Task: estimate the r2SCAN+D3(BJ) result for Cs2NaAlBrF5 (I4mm).
Answer: m_e* 0.49 m0

Task: estimate the r²SCAN result for Mg2ZnSn3O6 (Fmm2).
Answer: m_e* 0.30 m0

Q: What does HLE17 give for Rb2AgSb (Cmcm)?
A: The m_e* is 0.27 m0.

Task: estimate the r²SCAN result for Pb3SrNb2O9 (P-3m1).
Answer: m_e* 0.53 m0

Task: estimate the r²SCAN result for YNbSe4 (I4_1/a).
Answer: m_e* 1.05 m0

Q: What does r²SCAN give for Ba2SrLa4O9 (R3)?
A: The m_e* is 0.62 m0.

Task: estimate the r2SCAN+D3(BJ)-ATM result for Al5As4Sb (Imm2).
Answer: m_e* 0.32 m0

Q: What does r²SCAN give for SrCuLaSe3 (P2_1/m)?
A: The m_e* is 0.54 m0.

Q: What does HISS give for Pb3Hg2SSe4 (R3m)?
A: The m_e* is 0.16 m0.

Q: What does PBEsol give for Mg4TeO7 (R3) (remark: doubtful)?
A: The m_e* is 1.86 m0.

Task: estimate the PBEsol result for MgZr2O5 (Cmcm).
Answer: m_e* 1.48 m0

Q: What does r²SCAN give for MgLa2SiO6 (I4/m)?
A: The m_e* is 0.60 m0.